At the HSE06 on r²SCAN geometries level, the APB on (110) in InP (indium(III) phosphide) (space group F-43m) (after sliding sideways from the ideal structure, under 2% tensile biaxial strain in the plane, repeated every 29 Å) (remark: not checked against measurements; a shift away from the gap comes only from the repetition) shows a calculated band gap narrowing of 0.337 eV, a valence band edge relative to the perfect crystal's of 0.361 eV and a conduction band edge relative to the perfect crystal's of 0.025 eV.

According to r²SCAN, the intrinsic stacking fault on (111) in GaAs (space group F-43m) (under 3% compressive strain along the plane's normal, counting the work against that constant stress, repeated every 44 Å) (remark: not checked against measurements; a shift away from the gap comes only from the repetition) has a calculated band gap narrowing of 0.101 eV, a valence band edge relative to the perfect crystal's of -0.009 eV and a conduction band edge relative to the perfect crystal's of -0.111 eV.

At the HSE06 on r²SCAN geometries level, the prismatic stacking fault on (11-20) in Ge (space group P63/mmc) (with a shift of 1/2[1-101], repeated every 30 Å) (remark: not checked against measurements; the cell has little or no gap) shows a calculated band gap narrowing of 0.028 eV, a valence band edge relative to the perfect crystal's of 0.024 eV, a conduction band edge relative to the perfect crystal's of -0.005 eV and a calculated band gap without the fault of 0.384 eV.

At the r²SCAN level, the (0001) I1 intrinsic stacking fault in GaN (gallium(III) nitride) (space group P6<sub>3</sub>mc) (under 2% tensile biaxial strain in the plane, repeated every 49 Å) (remark: not checked against measurements) shows a calculated band gap narrowing of 0.024 eV, a valence band edge relative to the perfect crystal's of 0.005 eV and a conduction band edge relative to the perfect crystal's of -0.019 eV.

At the TASK on r²SCAN geometries level, the 3-layer microtwin on (111) in ZnS (zinc(II) sulfide) (space group F-43m) (both faces together, repeated every 56 Å) (remark: not checked against measurements; a shift away from the gap comes only from the repetition) shows a calculated band gap narrowing of -0.007 eV, a valence band edge relative to the perfect crystal's of 0.004 eV and a conduction band edge relative to the perfect crystal's of 0.011 eV.

According to r²SCAN, the I3 (T2) stacking fault on (0001) in BeO (space group P63mc) (repeated every 52 Å) (remark: not checked against measurements) has a calculated band gap narrowing of 0.061 eV, a valence band edge relative to the perfect crystal's of 0.023 eV and a conduction band edge relative to the perfect crystal's of -0.038 eV.

According to r²SCAN, the intrinsic I<sub>2</sub> fault on the (0001) plane in AlN (aluminum nitride) (space group P6<sub>3</sub>mc) (under 3% compressive strain along the plane's normal, counting the work against that constant stress, repeated every 48 Å) (remark: not checked against measurements) has a calculated band gap narrowing of 0.765 eV, a valence band edge relative to the perfect crystal's of 0.095 eV and a conduction band edge relative to the perfect crystal's of -0.669 eV.

At the TASK on r²SCAN geometries level, the coherent twin boundary on (111) in SiC (space group F-43m) (a rotation twin, under 3% compressive strain along the plane's normal, counting the work against that constant stress, repeated every 34 Å) (remark: not checked against measurements; a shift away from the gap comes only from the repetition; not converged with the faults' spacing) shows a calculated band gap narrowing of -0.064 eV, a valence band edge relative to the perfect crystal's of 0.004 eV and a conduction band edge relative to the perfect crystal's of 0.069 eV.

At the TASK on r²SCAN geometries level, the intrinsic stacking fault (ISF) on (111) in BN (boron nitride) (space group F-43m) (under 2% compressive biaxial strain in the plane, repeated every 48 Å) (remark: not checked against measurements; a shift away from the gap comes only from the repetition) shows a calculated band gap narrowing of -0.006 eV, a valence band edge relative to the perfect crystal's of 0.035 eV and a conduction band edge relative to the perfect crystal's of 0.041 eV.

At the HSE06 on r²SCAN geometries level, the coherent (111) twin boundary in CdS (cadmium(II) sulfide) (space group F-43m) (a rotation twin, repeated every 34 Å) (remark: not checked against measurements; a shift away from the gap comes only from the repetition) shows a calculated band gap narrowing of -0.007 eV, a valence band edge relative to the perfect crystal's of 0.001 eV and a conduction band edge relative to the perfect crystal's of 0.008 eV.

At the r²SCAN level, the coherent (111) twin boundary in AlAs (aluminum arsenide) (space group F-43m) (a rotation twin, under 2% compressive biaxial strain in the plane, repeated every 36 Å) (remark: not checked against measurements; a shift away from the gap comes only from the repetition) shows a calculated band gap narrowing of -0.045 eV, a valence band edge relative to the perfect crystal's of 0.010 eV and a conduction band edge relative to the perfect crystal's of 0.054 eV.

According to r²SCAN, the APB on (110) in GaSb (gallium antimonide) (space group F-43m) (under 3% compressive strain along the plane's normal, counting the work against that constant stress, repeated every 30 Å) (remark: not checked against measurements) has a calculated band gap narrowing of 0.137 eV, a valence band edge relative to the perfect crystal's of 0.121 eV and a conduction band edge relative to the perfect crystal's of -0.016 eV.